formula, space group, system, method, remark, result, lab value
BeTe, "P42/mnm, tetragonal", -2% uniaxial strain parallel to [110], r²SCAN, -, lattice constant a 6.845 Å; c 4.025 Å; calculated density 4.813 g/cm³; mean nearest-neighbour (NN) spacing 2.425 Å; shortest Be nearest-neighbour distance 2.421 Å; largest Be–ligand distance in the first coordination shell 2.471 Å, "unstrained BeTe (zincblende, F-43m): density 5.09 g/cm³ (calculated (X-ray) density)"
Ti2WIn, "P4/mmm, tetragonal", +1% uniaxial strain parallel to [110], HSE06, without LO-TO splitting, highest Γ-point phonon frequency 306 1/cm, -
Hf2N2Se, "P63/mmc, hexagonal", -, HSE06, doubtful: it includes the strain energy of another functional's geometry, E_f -1.79 eV/atom, -
V2Pt, Fmmm, on the lattice of V2Ni, HSE06, -, frequency of the lowest Γ-point optical mode (negative values denote imaginary frequencies) 106.6 1/cm, -
RhPtCu4, "P4/mmm, tetragonal", -, r2SCAN+SOC, -, mean density of states in a window of roughly ±0.2 eV centred on E_F 0.737 states/eV per atom, -
MgTiO3, "C2/m, monoclinic", -, SCAN+rVV10, -, hole effective mass (harmonic mean over directions) 2.489 mₑ, -
BaLuO6Br, "P312, trigonal", -, r2SCAN+D4, -, effective mass of electrons 0.66 mₑ, -
Cu2HgGeTe2SSe, "Cm, monoclinic", "+2.4% strain along the [001] axis, no transverse cell relaxation", HSE06, doubtful, calculated electronic band gap 0.52 eV, -
Rh, Fm-3m, -, PBEsol+DMFT, -, maximum dynamically screened moment of a d shell in the paramagnetic state 0.124 μB; maximum equal-time d-shell moment 1.327 μB; mass enhancement m*/m 1.226, -
ordered Hf0.25Zr0.75Ag2, "Immm, orthorhombic", lattice fixed to that of HfZr3Pd8, r²SCAN, -, calculated electronic band gap 0.00 eV, -
K2ScCl5, P4/mmm, -, N12-SX, -, calculated electronic band gap 4.81 eV, -
SbAsN6, "R3, rhombohedral", +1.5% uniaxial strain parallel to [11-20], r2SCAN+D4, -, frequency of the lowest Γ-point optical mode (negative values denote imaginary frequencies) 131.5 1/cm, -